Crystal & Space group & Case & Theory & Remark & Result \\
\hline
BaMgAg$_2$ & Cmcm & (1 3 1) slab & PET-MAD (on structures that it relaxed, not DFT) & - & energy barrier for dissociating gaseous NH$_3$ on the surface from a machine learning force field (MLFF), with structures optimised by the same model 0.43 eV; MLIP activation barrier E$_a$ for dissociation of adsorbed NH$_3$ at MLIP-optimized geometries 1.12 eV \\
CsGdO$_2$ & R$\bar{3}$m & - & r²SCAN & - & V/N 19.1 Å³ per atom \\
Cu3CdGaS4 & Fmm2 & - & r²SCAN & - & V/N 18.6 Å³ per atom \\
antiperovskite Y$_3$SnC & - & (1 1 0) slab & r²SCAN+rVV10 & - & work function φ 2.72 eV \\
SrCaPdO$_3$ & Imm2 & - & r²SCAN+rVV10 & - & net spin moment 0.00 μB per atom \\
PrPt3P & P4/nmm & - & r²SCAN & 4f moments left out & net spin moment 0.00 μB per atom \\
BaTiF$_6$ & R$\bar{3}$m & - & r²SCAN & - & STH binding energy 1.42 eV; STH level depth 3.55 eV; hole polaron hopping barrier 0.04 eV \\
Ti$_{16}$N$_{15}$ & P4/mmm & (0 0 1) slab & r²SCAN & - & non-dissociative H$_2$ adsorption energy with the r2SCAN functional -0.15 eV \\